Calculated properties

Formula & Theory & Remark & Result \\
\hline
the reaction SiH3I* → SiH3* + I* on Si-terminated IrSi(011) (axes b < a < c) & optB88-vdW//rev-vdW-DF2 & the same calculation in rev-vdW-DF2 missed its lab check; the saddle has no imaginary mode on a rigid slab; it probably has a faster way to split; the saddle is mainly another motion than the bond's breaking & activation barrier from the adsorbed reactant 0.05 eV; energy of the transition state relative to the gas-phase reactant -0.54 eV \\
reaction Al(CH₃CH(CH₂)CH₃)F₂* → AlF₂* + CH₃CH(CH₂)CH₃* on Al/Ni-terminated NiAl(110) & optB88-vdW//rev-vdW-DF2 & the same calculation in rev-vdW-DF2 missed its lab check & activation barrier from the adsorbed reactant 0.90 eV; energy of the transition state relative to the gas-phase reactant -1.11 eV \\
dissociation step *CH₃NCH → *CH₃N + *CH on the (110) facet of W & r2SCAN+rVV10//rev-vdW-DF2 & the same calculation in rev-vdW-DF2 missed its lab check & activation barrier from the adsorbed reactant 0.69 eV \\
dissociation of adsorbed CH₂NH₂ into CHNH₂* and H* on Si-terminated NbSi₂(101̄2) & rev-vdW-DF2 & this method missed its lab check; the surface itself rearranges & activation barrier from the adsorbed reactant 1.11 eV \\